Calculated properties

r²SCAN predicts that BaMg₂(PO₄)₂ (R3̄) has a mean atomic volume of 12 Å³/atom. PBEsol+DMFT at 600 K gives RuIr₃O₈ (Immm) a magnetic-ion share of the DMFT DOS at the gap edge where that share is smaller (0 if gapless or if a wide band sets the gap) of 0.00 %. PBEsol+DMFT at 600 K with U = 6.8 eV and a fixed double counting, paramagnetic gives Mn₂ZnN (Cmcm) (u: 6.8, double counting: fixed, bands: pbesol, kelvin: 600) a paramagnetic DMFT band gap of 0.0 eV, a largest long-time local moment (z component, paramagnetic DMFT) of 3.00 μ_B and a largest DMFT instantaneous on-site magnetic moment (z component) of 3.33 μ_B. r2SCAN+rVV10 predicts that a RuPS(511) slab (P2₁3) has a surface energy σ of 1.1 J/m2. r2SCAN+rVV10 predicts that Zn₂BiN (Pnma) (spin polarization neglected) has a calculated density of 7.88 g/cm³, a crystal binding energy relative to isolated atoms of 2.59 eV/atom and a total density of states (TDOS) at EF of 0.284 per eV per atom. HSE predicts that C₄H₂O₃Cl₂ (P1̄) has a calculated minimum direct band gap of 4.66 eV. r²SCAN gives Rh₃B (Pnma) an E_form of -0.2 eV/atom. the RPA on the bulk modulus (on r2SCAN's orbitals) predicts that TiSn₂O₆ (P4₂/mnm) has a B0 (RPA) of 218 GPa. r²SCAN gives K₃Mg₂H₇ (I4/mmm) a K0 of 28 GPa. r2SCAN+rVV10 predicts that LiMnO₄·3H₂O (P6₃mc) has a calculated density of 2.28 g/cm³, an energy above the lowest-energy combination of other phases of 46 meV per atom and a crystal binding energy relative to isolated atoms of 3.87 eV/atom. In experiments on it, the density is 2.06 g/cm³. r²SCAN gives BeZnSi2P4 (I-42m) a K0 of 98 GPa. r2SCAN+U predicts that A-site-ordered perovskite LaMn₃Cr₄O₁₂ has a K0 of 218 GPa.